DFT results

## amorphous InGaZnO4 containing an O_i defect, at a site where it rests at charge 0 as a peroxide ion, with O bonded to In at 2.22 Å, and O bonded to Ga at 1.92 Å, Ga at 2.08 Å, In at 2.39 Å
HSE06 results
remark: a learned potential made the glass; not checked against measurements, and a related check on crystals missed; a single hole may be bound too weakly; one site in one model; a lower form exists; includes a lasting rearrangement of the glass
E_CBM - E(-1/-2): 1.33 eV
E(-1/-2) - E_VBM: 1.32 eV